DFT results

The Y_Hf-V_O complex in m-hafnium(IV) oxide was studied in hybrid DFT (HSE06), where its binding energy (positive if they attract) (Y_Hf(-1) + v_O(+2) → Y_Hf–v_O(+1)) equals 0.78 eV, its binding energy (positive if they attract) (Y_Hf(-1) + v_O(+1) → Y_Hf–v_O(0)) equals 0.53 eV, its binding energy (positive if they attract) (Y_Hf(-1) + v_O(0) → Y_Hf–v_O(-1)) equals 0.04 eV and its binding energy (positive if they attract) (Y_Hf(-1) + v_O(-1) → Y_Hf–v_O(-2)) equals -0.21 eV.